Ag2Cr2O7 (silver dichromate) (space group P-1), W_Cr (site 1 of 2), sublattice concentration 1/8; r2SCAN (remark: doubtful: the cells may differ in a second way, such as a distortion that only some of them made, so their differences needn't come from the stated change); calculated widest gap near the Fermi level 1.386 eV; calculated gap between filled and empty levels 1.386 eV
CsRbBi2S4 (space group C2); HSE06; calculated widest gap near the Fermi level 2.619 eV; calculated gap between filled and empty levels 2.619 eV
Ga6Al2As7Sb (space group Pmm2); LDA; calculated widest gap near the Fermi level 0.427 eV; calculated gap between filled and empty levels 0.427 eV
Al2B5N7 (space group C2), Pb_Al, sublattice concentration 1/6; DD-r2SCANH; calculated widest gap near the Fermi level 3.189 eV; calculated gap between filled and empty levels 1.920 eV; net spin moment of the cell 1 μB; largest spin moment on one atom 0.192 μB
Cu2ZnSiO4 (space group C2/m), F substituting for O (4-fold site), 1 in 16; AM05; calculated widest gap near the Fermi level 0.764 eV; calculated gap between filled and empty levels 0.000 eV
BaTiAs2O8 (space group P-3), N substituting for O (4-fold site), 1 in 24; PBEsol+U; calculated widest gap near the Fermi level 1.863 eV; calculated gap between filled and empty levels 0.000 eV
W4SiSe7 (space group C2/m), pair in the middle configuration; r2SCAN; calculated widest gap near the Fermi level 0.570 eV; calculated gap between filled and empty levels 0.000 eV
ScIn2Al2N5 (space group Imm2); HSE06; calculated widest gap near the Fermi level 2.762 eV; calculated gap between filled and empty levels 2.762 eV